## CHCHCHCHCH(a) → CHCHCH(a) + C₂H₂(a) at the Al-terminated NiAl(100) surface
harmonic transition-state theory on optB88-vdW//rev-vdW-DF2 results
remark: the same calculation in rev-vdW-DF2 missed its lab check on barriers
base-10 logarithm of the forward reaction rate constant in s⁻¹ at 200 °C: 6.7
base-10 logarithm of the forward reaction rate constant in s⁻¹ at 300 °C: 7.9
base-10 logarithm of the forward reaction rate constant in s⁻¹ at 400 °C: 8.8
log10 k_b (s⁻¹ per site, unit coverages) at 300 °C: -0.5

## MoCl₄* → MoCl₃* + Cl* on Mo(110) already carrying 7.1 × 10¹⁴ NH/cm², periodic surface cell of 1.12 square nanometres
harmonic transition-state theory on RPBE//rev-vdW-DF2 results
remark: the layer rearranges into a higher form than its reference, and a lower one may exist; it may split as it lands; the layer has a lower arrangement that the search missed; the search may have missed a lower arrangement of the layer; may be too fast, as any rise to the separated fragments isn't counted
base-10 logarithm of the forward reaction rate constant in s⁻¹ at 200 °C: 9.6
base-10 logarithm of the forward reaction rate constant in s⁻¹ at 300 °C: 10.2
base-10 logarithm of the forward reaction rate constant in s⁻¹ at 400 °C: 10.5

## decomposition of surface-bound RhCl₃ to surface-bound RhCl₂ and Cl on Si-terminated MnP-type RhSi(011) (b < a < c) bearing a H precoverage of 15.2 per nm², periodic surface cell of 1.58 square nanometres
harmonic transition-state theory on r2SCAN+rVV10//rev-vdW-DF2 results
remark: the same calculation in rev-vdW-DF2 missed its lab check on clean surfaces' barriers; an adsorbed state may be short-lived; the saddle has no imaginary mode on a rigid slab; may be too fast, as any rise to the separated fragments isn't counted
base-10 logarithm of the forward reaction rate constant in s⁻¹ at 200 °C: 4.4
base-10 logarithm of the forward reaction rate constant in s⁻¹ at 300 °C: 5.7
base-10 logarithm of the forward reaction rate constant in s⁻¹ at 400 °C: 6.7

## the reaction CH3C(O)2CHC(CH3)O* → CH3C(O)2CHC(CH2)O* + H* on Rh(100)
harmonic transition-state theory on optB88-vdW//rev-vdW-DF2 results
remark: the same calculation in rev-vdW-DF2 missed its lab check on barriers
base-10 logarithm of the forward reaction rate constant in s⁻¹ at 200 °C: 10.6
base-10 logarithm of the forward reaction rate constant in s⁻¹ at 300 °C: 10.9
base-10 logarithm of the forward reaction rate constant in s⁻¹ at 400 °C: 11.1
log10 k_b (s⁻¹ per site, unit coverages) at 300 °C: 6.4